DFT results

rev-vdW-DF2 predicts that GaCBr (P-3m1, no. 164) has a volume of 17.2 Å³/atom.

SevenNet-l3i5 (machine-learned potential) predicts that In2CTe (R3m, no. 160) (+1.5% strain applied along the [0001] axis) has a volume of 25.5 Å³/atom.

PBEsol gives a two-dimensional (2D) nanosheet of hafnium silicon telluride (HfSiTe) a lowest optical phonon at the zone centre (negative if imaginary) of 59.69 cm⁻¹.

PBEsol gives Hf2BiNaO6 (P4/mmm, no. 123) (at 10 gigapascals) a volume of 12.9 Å³/atom.